orthorhombic NbV2IrO8 in Cmmm, orthorhombic by GGA-PBEsol → density 6.878 g/cm³, mean distance to the nearest neighbour 1.921 Å, lattice constant a 6.575 Å, lattice constant b 6.675 Å, lattice constant c 5.666 Å, mean distance from the Ir site to its 6 nearest neighbours 2.011 Å
trigonal SrBa2Si6N2O12 in P3, trigonal, at 3 GPa by GLLB-SC → hole mass (harmonic mean over directions) 2.209 m_e
MgTi2O4 in I4/mmm by SevenNet-0 (machine-learned potential) → volume 10.6 Å³ per atom
O3-type CrNaS2 by GGA-PBE (remark: doubtful) → mean electron mass 0.52 electron masses